## amorphous In-Zn oxide (In:Zn = 5:1), O atom (of a hydroxyl; neighbours In at 2.15 Å (which has 5 O), In at 2.23 Å (5 O), In at 2.44 Å (6 O); H at 0.983 Å; 0.98 Å from the defect) at interstitial H (charge +1; as a hydroxyl; nearest metals In at 2.6 Å, In at 2.8 Å, In at 2.9 Å, In at 2.9 Å and In at 3.1 Å), 1 eV broadening, energy scale calibrated to ZnO's measured peak
LAK with a full core hole on r²SCAN geometries results
remark: such values missed their lab check; a learned potential made the glass
onset of the O K-edge absorption (where the cross-section reaches 0.25 Mb): 533.35 eV
centroid of the O K-edge absorption (over 528 to 548 eV): 539.27 eV
peak energy of the O K-edge absorption (1st of 3 peaks): 535.7 eV
peak energy of the O K-edge absorption (2nd of 3 peaks): 538.8 eV
peak energy of the O K-edge absorption (3rd of 3 peaks): 546.2 eV

## additional iridium atom in the amorphous GeO$_{2}$ matrix, charge 0, mean over cells' lowest sites
r²SCAN+rVV10 on r²SCAN geometries results
remark: not checked against measurements; a learned potential made the glass
solution energy (against bulk Ir): 2.96 eV
solution energy (against a free Ir atom): -4.62 eV

## polar orthorhombic (Pca2_1) Hf$_{0.5}$Zr$_{0.5}$O$_{2}$, La on 6.25% of cation sites, compensating O vacancies on 1.56% of O sites, uncompensated O vacancies on 1.56% of O sites, stress-free, one quasi-random Hf15Zr15La2O62 cell, uniform polarization reversal with the polar and spacer layers swapping roles
HSE06 on r²SCAN+rVV10 geometries results
remark: not checked against measurements
switching barrier: 54.2 meV per formula unit

## SiH$_{3}$SiHSiH$_{3}$ on CoSi(100), Co/Si-terminated, precovered with EtCp at 1.9 nm⁻², 1.56 nm² cell
rev-vdW-DF2 results
remark: this method missed its lab check on clean surfaces; the clean surface's cell may differ in width
change in adsorption energy from the clean surface (positive if weaker): 0.58 eV

## Co(tmeda)Cl2 adsorbed on Si-terminated CoSi2(111), tmeda: tetramethylethylenediamine
optB88-vdW//rev-vdW-DF2 results
remark: the same calculation in rev-vdW-DF2 missed its lab check; some starts fell apart, so it may be short-lived
adsorption energy (negative if bound): -2.35 eV
formation energy (against Co(s), CH4(g), NH3(g), HCl(g) and H2(g)): 2.47 eV

## near-interface V_As at the cation-terminated In$_{0.5}$Ga$_{0.5}$As(001)/Al$_{2}$O$_{3}$ interface, 7.9 Å into the In0.5Ga0.5As from interface 1, the upper cation-terminated (001) face of In0.5Ga0.5As against Al2O3, at a site bonded to 2 Ga + 2 In
hybrid DFT (HSE06) results
remark: one site in one model
net spin moment (charge state +1): 0.00 μB
shortest distance across the vacancy, In-In (charge state +1): 3.07 Å

## α-cristobalite SiO$_{2}$(101) with a single-silanol density of 4.9 nm⁻², reaction O-H* + Si(OEt)4 + H2O → O-Si(OEt)3* + EtOH + H2O (first ligand exchange), 1.63 nm² cell
r²SCAN+rVV10 results
highest occupied level of the slab (after the step, with any gaseous product gone, relative to vacuum): -7.07 eV
lowest unoccupied level of the slab (after the step, with any gaseous product gone, relative to vacuum): -0.90 eV
change in the cell's outward dipole (after the step, with any gaseous product gone, from the surface before the step): 0.62 e Å

## β-Ga2O3 (C2/m), S on O's site next to a vacancy of Ga, on the Ga site with 4 O neighbours at a mean 1.84 Å and the O site with 3 Ga neighbours at a mean 1.87 Å, net spin 0 μB at charge +1 and 1 μB at charge 0
DFT (r2SCAN) results
remark: one charge is never the lowest (negative U); the same atoms are lower as another defect; it has rearranged away from the named sites; such energies were too low in their lab check
vertical photoionization energy (electron release from charge 0): 2.56 eV

## pristine Ru(0001), band of the bend of CH bonded to two C and Ru (mixed with the bend of CH bonded to two C; the 2nd highest in wavenumber of 6 such; one mode per cell) at the reacting site before the step C5H5* + H* → CpH (earlier: CpH dissociates at a bond to H), 1.0 nm² cell
rev-vdW-DF2 results
remark: not checked against measurements
infrared intensity (per cell, field normal to the surface): 0.0 km/mol

## (10$\bar{1}$0) surface of GaN, capped with one OH per top-layer Ga and one H per top-layer N, in which 6.1 OH per nm² have been replaced by F, removal of one surface atom as GaF3(g), 0.99 nm² cell
r²SCAN+rVV10 results
remark: not checked against measurements; an upper bound
removal energy (at the easiest site found, with any ligands taken from the surface): 7.24 eV

## LiF(100), ligand transfer F* + HCOOH → HCOO* + HF, which hands HCOO to a top Li atom (originally bonded to 5 F), 1.18 nm² cell
r²SCAN+rVV10 results
remark: this method missed its lab check on barriers; a lower path may exist; no saddle was found; the ligand ends on another atom
activation barrier (from the adsorbed state): 1.25 eV

## HfO$_{2}$ (polar orthorhombic Pca2₁) doped with Gd on 12.5% of the cation sublattice and charge-balanced by vacancies on 3.12% of O sites, (111) film at 0% biaxial strain, one quasi-random Hf28Gd4O62 cell
r²SCAN+rVV10 results
mean Born effective charge of Gd: 4.00 e
mean Born effective charge of Hf: 5.14 e
mean Born effective charge of O: -2.58 e

## N$_{2}$H$_{4}$ adsorbed on H-terminated Si(110), with one H on each top Si atom, coverage 0.80 per nm², intact
r²SCAN+rVV10 results
net Bader charge on the adsorbate: 0.01 e
vacuum level shift on adsorption: -0.68 eV

## pristine Al(111), band of the antisymmetric deformation of CH3 bonded to Al (mixed with the antisymmetric deformation of CH3 bonded to Si; 2 modes per cell) at the reacting site after the step SiMe3* → SiMe2* + Me* (earlier: SiMe3(NMe2) dissociates at its bond to NMe2), 1.1 nm² cell
r²SCAN+rVV10 results
remark: not checked against measurements; the product may have lower forms
infrared intensity (per cell, field normal to the surface): 0.1 km/mol

## HfZrO$_{4}$ (hafnium zirconate) (Pc, No. 7), $\mathrm{Au_{Hf}}$ defect, net spin 1 μB at charge -2 and 0 μB at charge -3
DFT (r2SCAN) results
remark: it has rearranged away from the named sites; one vibration describes it poorly; the host also self-traps holes; such barriers missed their lab check, and real ones can be far lower
classical capture barrier from the configuration-coordinate curves (hole capture at charge -3): 0.67 eV
Marcus capture barrier (hole capture at charge -3): 0.25 eV

## adsorbate-free α-Al$_{2}$O$_{3}$(0001), band of the antisymmetric Al-O stretch of O bonded to three Al and Mo (2 modes per cell) at the reacting site after the step MoCl5 → MoCl4* + Cl*, 1.4 nm² cell
rev-vdW-DF2 results
remark: such values missed their lab check in r2SCAN+rVV10; the product may have lower forms; less sure, as it couples to atoms that were held
harmonic wavenumber (intensity-weighted mean): 698 cm-1

## molecule of O$_{2}$ occupying an interstice in an amorphous oxide of Ga and Zn in the atomic ratio 2:1, mean over sites beside voids, Fermi level at the conduction band minimum, against O2 gas
HSE06 (relaxed in HSE06) results
remark: a learned potential made the glass; not checked against measurements, and a related check on crystals missed; without dispersion
formation energy (charge 0): 0.71 eV
formation energy (charge -1): -0.31 eV
formation energy (charge -2): -1.19 eV

## polar Pca2_1 HfO$_{2}$(001) slab between the Ti faces of two TiN(111) electrodes shorted together, 8 cation planes thick, rock-salt TiN strained to fit the film, abrupt single-domain model, polarization counted from cubic fluorite, with 1/2 O removed and 1/2 F added for each outermost cation at its top interface
PBEsol on r²SCAN+rVV10 geometries results
remark: not checked against measurements; such voltages were far off in lab checks, mostly with the wrong sign
built-in voltage (top electron barrier minus bottom, at zero displacement field): -0.01 V

## second transition state in the aqueous oxidation of the Si-Si bond of SiH2-Si on an edge of a ten-atom cage cut from silicon and capped with H, as on a (100) face (a cluster model of silicon) by peracetic acid with HF, 3 further explicit waters, etchant at 1 mol/L, its parts already together, multistep oxidation; at this point: Si-O forms, Si-Si breaks and O-O breaks
B3LYP-D4/C-PCM results
Si-Si distance (bond to the leaving group): 2.435 Å
magnitude of the imaginary frequency: 437 cm-1

## w-aluminium nitride, $\mathrm{Pd_{Al}}$ defect, charge -3, no free-carrier scattering, 1e20 defects/cm³, averaged over directions
r²SCAN + T-matrix and Boltzmann transport results
remark: this method missed its lab check on dopants that give free carriers; the defect's scattering is probably a little low
lattice thermal conductivity at 300 K (free paths limited by boundaries to 20 nm): 24.3 W/(m K)
lattice thermal conductivity at 300 K (free paths limited by boundaries to 100 nm): 44.7 W/(m K)
lattice thermal conductivity at 300 K (free paths limited by boundaries to 1000 nm): 65.2 W/(m K)

## amorphous In-Ga-Zn-O (In:Ga:Zn = 10:1:1), O atom (bonded to 2 In and 1 Ga; 3.32 Å from the defect) at an O vacancy (charge +2; the missing O was bonded to 2 In and 1 Zn; nearest metals Zn at 1.9 Å, In at 2.2 Å, In at 2.3 Å, In at 3.2 Å and In at 3.5 Å)
HSE06 on r²SCAN geometries results
remark: such values missed their lab check; a learned potential made the glass
quadrupole coupling C_Q of ¹⁷O: 4.31 MHz

## ScAl (Pm$\bar{3}$m, No. 221), freestanding nanowire (growth direction [110], diameter 0.78 nm), 12 atoms per repeat, as Al6Sc6, 300 K, current along the wire
DFT (r2SCAN) results
remark: not checked against measurements; magnetic here, unlike the bulk, perhaps spuriously
ballistic conductance: 1.15 G₀
ballistic conductance per cross-sectional area: 0.184 ×10¹⁵ S/m²
ratio to the bulk's ballistic conductance per area: 0.476
ratio to the bulk's conductivity (at the same constant relaxation time): 0.252
share of the ballistic conductance in the majority spin channel: 56 %

## the reaction AlH3(N(CH3)3)* → AlH3* + N(CH3)3* on Al/Ni-terminated NiAl(110) precovered with 3.2 PF3 per nm², 0.94 nm² cell
harmonic transition-state theory on rev-vdW-DF2 results
remark: this method missed its lab check on clean surfaces' barriers; no saddle was found on the path; may be too fast, as any rise to the separated fragments isn't counted
log10 of the forward rate constant in s⁻¹ (200 °C): 5.7
log10 of the forward rate constant in s⁻¹ (300 °C): 7.5
log10 of the forward rate constant in s⁻¹ (400 °C): 8.8
log10 of the reaction probability per collision from the gas (300 °C, if the layer doesn't block it): 0.0

## adatom of Pt on free-standing pentagonal monolayer PdSe$_{2}$
r²SCAN+rVV10 + spin-orbit coupling results
remark: such values missed their lab check
transition level above valence band (-1/-2): 2.35 eV
transition level below conduction band (-1/-2): -0.75 eV
transition level relative to the vacuum level (-1/-2): -3.26 eV